Calculations on (cyclopentadienyl)tris(dimethylamido)hafnium adsorbed on a full inhibitor layer of CF3COOH (bound by CF3COOH → C2OF3* + O* + ½ H2; 3.4 per nm²) on bare W(110) (1.48 nm² cell, gas at 10 Pa) with transition-state theory on optB88-vdW//r2SCAN+rVV10 (remark: not checked against measurements; the adsorbed precursor is ionized, so this holds only at about one per cell; with estimated vibrations) yield a lg θ_eq for molecular adsorption at 250 °C, with no reactions considered of -1.4.
With r2SCAN+rVV10, we obtain for GaN, layered hexagonal, buckling suppressed by constraint, cation-site dopants Ca (8.33%) and Ta (4.17%) (no applied stress, one SQS realization with cell contents Ga₄₂Ca₄Ta₂N₄₈) (remark: not checked against measurements) a cell parameter a of 3.375 Å and a c-axis lattice constant of 4.674 Å.
Calculations on an O atom (neighbours Ga at 1.83 Å (which has 3 O), Zn at 1.99 Å (3 O), In at 2.13 Å (5 O); 2.75 Å from the defect) at an O vacancy holding one H (charge -1; as H on metal; the missing O was bonded to 1 In, 2 Ga and 1 Zn; nearest metals Ga at 1.9 Å, Ga at 2.2 Å, In at 2.3 Å, Ga at 2.9 Å and Zn at 3.0 Å) in a-InGaZnO₄ at a low density of 4.75 g/cm³ with HSE06 ΔSCF on r2SCAN geometries (remark: not checked against measurements; a learned potential made the glass; metals trap two of the electrons, and in HSE06 such forms are almost never as stable as charge +1; without the cell's charged background, about 0.2 eV higher per unit of positive charge) yield an O 1s core-level binding energy shift relative to the O average in the defect-free film of -0.63 eV.
Calculations on one B atom filling a single Si vacancy in the top atomic layer of the Si-terminated (101̄2) facet of TaSi₂ with r2SCAN+rVV10 on rescaled rev-vdW-DF2 geometries (remark: the same calculation in rev-vdW-DF2 missed its lab check on pure metals) yield an E_subst for B replacing Si, with μ(B) = E(BH₃, gas) − (3/2)E(H₂, gas) and μ(Si) = E(solid Si) per atom of 0.28 eV and an impurity segregation energy, E(this site) − E(same site type 4.2 Å deep) of -0.27 eV.
Calculations on the gas-phase reaction AuMe(NCMe) → AuMe + MeCN (NCMe: acetonitrile) with PBE0-D3(BJ) yield an interatomic distance from gold to the nitrogen atom of the leaving ligand in the reactant of 2.035 Å, a Wiberg-Mayer bond order to the leaving group (total) of 0.33, a relaxed force constant of the cleaved bond, before cleavage of 152 N/m, a q_Bader(leaving ligand) in the reactant of 0.07 e and a D_e to unrelaxed fragments of 116 kJ mol⁻¹.
Calculations on polar o-HfO₂ with 9.38% of the cations replaced by Ti (no applied stress, one SQS realization with cell contents Hf₂₉Ti₃O₆₄) with LDA (remark: not checked against measurements) yield a VRH bulk modulus of 220 GPa and a polycrystalline shear modulus in the Hill approximation of 116 GPa.
Calculations on atomic F adsorbed on Rh(111) precovered with 4.0 I per nm² (1.01 nm² cell) with rev-vdW-DF2 yield a minimum adsorbate–surface F–Rh distance of 1.98 Å.
With RPBE on r2SCAN+rVV10 geometries, we obtain for the RuAl(110)/w-GaN(0001)/RuAl(110) heterostructure under short-circuit boundary conditions (idealized single-domain stack with sharp interfaces, film of 8 cation planes, its in-plane lattice imposed on RuAl (CsCl prototype)) (remark: not checked against measurements; the electrode is strained by up to 7.6%) an E_z in the film (+z along the out-of-plane polarization) of 2.1 MV/cm.
With r2SCAN+rVV10//rev-vdW-DF2, we obtain for atomic H adsorbed on Al/Ni-terminated NiAl(110) precovered with 6.4 CN per nm² (0.94 nm² of surface per periodic cell) (remark: the same calculation in rev-vdW-DF2 missed its lab check on clean surfaces) an E_form (ref. H₂(g)) of -0.26 eV and an E_ads − E_ads(clean surface), positive if weaker of 0.19 eV.
With harmonic transition-state theory on RPBE//rev-vdW-DF2, we obtain for cyclo[CCH(O)CH₂CHCHCH]* + O* → cyclo[CCH(O)CHCHCHCH]* + OH* on Ru(101̄1) (remark: a much lower path may exist) a log10 of the site-normalized forward rate constant in s⁻¹ at unit coverages, 200 °C of -3.1, a log10 of the site-normalized forward rate constant in s⁻¹ at unit coverages, 300 °C of -0.2, a log10 of the site-normalized forward rate constant in s⁻¹ at unit coverages, 400 °C of 1.8 and a log10 of the backward rate constant in site⁻¹ s⁻¹ at 300 °C and unit coverages of 1.4.
Calculations on gaseous BClI (name: chloroiodoboron) with ωB97X-D3(BJ) yield a zero-point energy of 0.105 eV.
Calculations on an O atom (bonded to 2 In and 1 Ga; 2.96 Å from the defect) at an O vacancy holding one H (charge +1; as H on metal; the missing O was bonded to 2 In and 1 Ga; nearest metals Ga at 2.0 Å, In at 2.4 Å, In at 2.7 Å, In at 3.1 Å and In at 3.3 Å) in a-InGaZnO (In:Ga:Zn = 10:1:1) with r2SCAN (remark: such values missed their lab check; a learned potential made the glass) yield a C_Q(¹⁷O) of 4.85 MHz and an EFG asymmetry parameter η of 0.44.
With ωB97M-V/SMD//B3LYP-D4 with no outer waters and a literature proton hydration energy, we obtain for the acid dissociation [Ti(C₄H₄O₆)(OH)₂(H₂O)₂] ⇌ [Ti(C₄H₃O₆)(OH)₂(H₂O)]⁻ + H₂O + H⁺ in aqueous solution (ligand, in any protonation state: L-tartrate) (remark: this method missed its lab check; the method's mean absolute error on like measurements is 4.1 log units) a pKa (25 °C) of -1.2 and a Δ_rG⦵(25 °C) of -6.7 kJ mol⁻¹.
With r2SCAN, we obtain for a Ga atom (bonded to 4 O at 1.82 to 1.90 Å) in a-InGaZnO (In:Ga:Zn = 1:4:1) (defect-free, melt-quenched sample 2) (remark: such values missed their lab check; a learned potential made the glass) a C_Q(⁷¹Ga) of 15.5 MHz and an EFG asymmetry parameter η of 0.72.
With r2SCAN+rVV10, we obtain for CH2 adsorbed on hydroxylated anatase TiO2(001), with 4.7 terminal OH per nm² (coverage 0.78 per nm², intact) (remark: not checked against measurements; the real surface's reconstruction is left out; at best metastable, as a reacted form is lower in r2SCAN+rVV10) an adsorption energy E_ads (negative = exothermic) of -2.36 eV.
With HSE06 on r2SCAN geometries, we obtain for an O atom (bonded to 4 In at 2.09 to 2.23 Å) in a-InGaZnO (In:Ga:Zn = 2:1:1) (defect-free, melt-quenched sample 5) (remark: such values missed their lab check; a learned potential made the glass) a C_Q(¹⁷O) of 2.25 MHz.
Calculations on the reaction [C6H4N3]* + MoO2Cl2 → Cl* + [C6H4N3]MoO2Cl at a full inhibitor layer of benzotriazole (bound by benzotriazole + NH2* → C6H4N3* + NH3; 3.4 per nm²), less one molecule per cell, on NH₂/NH-terminated amorphous Si₃N₄ (4.3 NH₂/nm², 4.3 NH/nm²) (A = 1.16 nm², P = 10 Pa) with transition-state theory on r2SCAN+rVV10 (remark: not checked against measurements; from a constrained structure, not a true saddle; its edge-sharing tetrahedra may be unusually reactive; one patch of a glass that a learned potential made; the slab has a lower form; with estimated vibrations) yield an E_a(from adsorbed state, 400 °C) in the Arrhenius rate law of 1.24 eV, a log10 of the frequency factor for reaction of the adsorbed molecule in s⁻¹ at 400 °C of 13.2, a log10(k/s⁻¹) from the adsorbed state at 400 °C of 4.0, a log10 of the rate constant of the reverse reaction in s⁻¹ at 400 °C of 11.4 and a log10 γ (γ = reaction probability per collision) at 400 °C of -5.4.
Calculations on wurtzite Al0.75Sc0.25N with Ga on 16.7% of the cation sites ((0001) film at +1% biaxial strain, one quasi-random Al28Sc12Ga8N48 cell) with r2SCAN+rVV10 yield an effective coordination number of nitrogen of 3.8 and a mean bond distance of N to its bonded neighbours of 1.947 Å.
With rev-vdW-DF2//r2SCAN+rVV10, we obtain for the reaction [C4H10O3P]H* + Hf(NMe2)4 → [C4H10O3P]Hf(NMe2)3* + HNMe2 (Hf(NMe2)4 = tetrakis(dimethylamido)hafnium) at a full inhibitor layer of butylphosphonic acid (bound by BuPO3H2 + OH* → PC4H10O3* + H2O; 4.5 per nm²) on hydroxylated m-ZrO₂(1̄11) surface (4.5 bridging OH/nm²) (cell footprint 1.33 nm²) (remark: not checked against measurements; a product has no bond to the surface, and might desorb; other bonds change too; the reference layer relaxed to a lower form; the separated products may be too high) an energy of the separated products relative to the separated reactants of -0.64 eV.
Calculations on a Si atom (bonded to 3 O at 1.64 to 1.65 Å and 1 Si at 2.49 Å; 1.4 Å from the defect's centre; 4.1 Å into the amorphous SiO2 from the interface) at an O vacancy (charge 0; 5.2 Å into the amorphous SiO2 from the interface) in a stack of SiO₂/Si(001) (model 2) with PBEsol ΔSCF on HSE06 geometries (remark: atoms' shifts narrowly missed their lab check; one small model of the interface; the frozen core made Si's shifts 12% too large in test molecules) yield a ΔBE (Si 2p, same atom, with defect minus without) of -0.61 eV, an initial-state Si 2p binding energy shift relative to the same atom in the defect-free structure of -0.10 eV and a final-state relaxation contribution to the Si 2p BE shift vs. the same atom with no defect of -0.51 eV.
With r2SCAN, we obtain for the N-Cl pair (N_O–Cl_O) in α-Al₂O₃ (q = 0) (remark: such values missed their lab check) an initial-state chemical shift of the oxygen 1s binding energy for one atom 3.5 Å from the centre of the defect, referenced to the perfect lattice of 0.13 eV, an O 1s binding energy shift from the defect-free crystal in the initial-state approximation, for one atom 3.6 Å from the defect centre (lower value of 2 site types at this distance) of -0.19 eV, an initial-state chemical shift of the oxygen 1s binding energy, referenced to the perfect lattice, for the atom with the higher value of 2 distinct kinds lying 3.6 Å from the centre of the defect of 0.14 eV, an initial-state chemical shift of the oxygen 1s binding energy for one atom 4.1 Å from the centre of the defect, referenced to the perfect lattice of 0.29 eV and an initial-state chemical shift of the oxygen 1s binding energy for one atom 4.8 Å from the centre of the defect, referenced to the perfect lattice of 0.35 eV.
Calculations on a surface Ir atom (bonded to 9 Ir, and to Cl of the adsorbate; level with the adsorbate-free surface's top heavy atom; one of 3 alike) beside reacted ClF3 (split into Cl (on Ir) and 3 × F (on Ir)) on clean Ir(111) (0.98 nm⁻² coverage) with r2SCAN+rVV10 (remark: other products may be lower) yield a shortest Ir–Ir bond length of 2.63 Å, an Ir-Ir bond length (max) of 2.81 Å and an Ir–Cl bond length to the adsorbate of 2.45 Å.
With HSE06 on r2SCAN+rVV10 geometries, we obtain for zinc blende Al0.67Sc0.33N with Ga on 16.7% of the cation sites (stress-free, one quasi-random Al24Sc16Ga8N48 cell) (remark: not checked against measurements) an energy relative to the wurtzite phase of 96.7 meV per formula unit.
With PBEsol, we obtain for TiO₂:Ga,Li (rutile, 2 Ga_Ti + 2 Li_i in 8 f.u.) (lowest-energy arrangement identified, zero stress, space group C2, ideal rutile cell setting with a ≤ b) (remark: not checked against measurements; functionals give different forms of the rutile cell) a lattice parameter along the a axis of 4.946 Å, a lattice constant b of 4.973 Å, a c lattice parameter of 2.873 Å, a volume per formula unit of 34.98 Å3 and a largest cell-angle deviation Δθ_max from 90° of 8.2 °.